Simulation summary

With transition-state theory on rev-vdW-DF2//r²SCAN+rVV10, we obtain for the reaction O-H* + Hf(OtBu)4 → O-Hf(OtBu)3* + tBuOH (Hf(OtBu)4 = tetrakis(tert-butoxo)hafnium) at a full inhibitor layer of acetylacetone (enol) (bound by Hacac + OH* → C5H7O2* + H2O; 3.3 per nm²), less one molecule per cell, on amorphous HfO2 with 6.7 OH per nm² (1.19 nm² cell, gas at 10 Pa) (remark: not checked against measurements; a surface atom is drawn up, over an unknown barrier; an unconfirmed saddle; one patch of a glass that a learned potential made; with estimated vibrations) a log10 of the reverse rate constant in s⁻¹ at 250 °C of 10.3 and a log10 of the reactive uptake coefficient at 250 °C of -23.8.